According to r2SCAN meta-GGA, triclinic MgZn3Ge4As8 (P1) has an electron band mass of 0.06 mₑ.

According to DFT-LDA, orthorhombic Ag2NiSnS4 (Fmm2) (remark: doubtful: it includes the strain energy of another functional's geometry) has a formation enthalpy of -0.3 eV atom⁻¹.

At the DFT-LDA level, orthorhombic YTeO (Cmce) (remark: doubtful: it includes the strain energy of another functional's geometry) shows a formation enthalpy of -2.5 eV atom⁻¹.

According to r2SCAN meta-GGA, tetragonal HfO2 (P4_2/nmc) (ε_[110] = +2%, uniaxial) has an a-axis lattice constant of 3.604 Å, a cell length c of 5.188 Å, a ρ of 10.38 g/cm^3, a mean nearest-neighbor separation of 2.066 Å, a shortest Hf–neighbor distance in the first coordination shell of 2.066 Å and a maximum first-shell Hf–neighbour separation r_max of 2.066 Å. Experimentally, unstrained HfO2 (tetragonal, P42/nmc) has a density of 10.01 g/cm³ (high-temperature phase).

According to PBEsol+SOC, cubic Zr3Sn (Pm-3m) has a lowest optical phonon frequency at Γ (imaginary shown as negative) of 149.5 cm⁻¹.

At the HSE06 hybrid DFT level, hexagonal Sc3ZnAl3Si2 (P-62m) shows a DOS within ~0.2 eV of E_F of 0.372 states/eV per atom.

According to DFT-LDA, ZrCuIn (F-43m) has a V/N of 19 Å^3/atom.

At the r2SCAN meta-GGA level, Ba4TlIn3Sb4 (Cm) shows a computed band gap E_g of 0.5 eV.